Be7Ni8Cr14Sn2O40 [P1]; r2SCAN; enthalpy of formation: -2.16 eV atom⁻¹
ilmenite-type magnesium metastannate [R-3]; DD-RSH-CAM with spin-orbit coupling; calculated E_g^dir − E_g (DD-RSH-CAM): 0.23 eV
Be2V(PO4)2 [P2_1/c]; r²SCAN+U; crystallographic density D_x: 3.29 g/cm3; decomposition energy ΔE_d (compound minus competing phases): 65 meV atom⁻¹
PuCuHg [P63/mmc]; r2SCAN; magnetic moment: 0.00 μB/atom
AlCrGeSe5 [Cm]; r²SCAN+rVV10; magnetic moment: 0.00 μB/atom
Nb3Mn3BeSi2 [P-62m]; r2SCAN; shear elastic modulus: 114 GPa; Young's modulus of elasticity: 276 GPa
Ca4RuO6 [R-3c]; r2SCAN; maximum local magnetic moment: 1.14 μB; μ_0M_s: 0.00 T; min(E_non-FM) − E_FM: -13 meV per magnetic atom
Mg2(CH2O2N)(BO3) [C2], (100) face; r²SCAN+rVV10; γ_surf: 0.56 J m⁻²